* amorphous SiO2 with 4.1 OH per nm², reaction O-H* + O-Mg(EtCp)* → (O)2Mg* + EtCpH (later ligand exchange; following O-H* + Mg(EtCp)2 → O-Mg(EtCp)* + EtCpH; the grafted Mg is bonded to one O and one OH of the surface), 1.45 nm² cell: r2SCAN+rVV10 (remark: one patch of a glass that a learned potential made) ε_HOMO of the starting slab relative to the vacuum level -5.59 eV, slab LUMO energy relative to vacuum before the reaction step -1.81 eV, outward dipole moment of the cell at the transition state relative to the unreacted surface 0.32 e Å, Hirshfeld charge Q_Hirsh (reacting Mg, TS) 0.57 e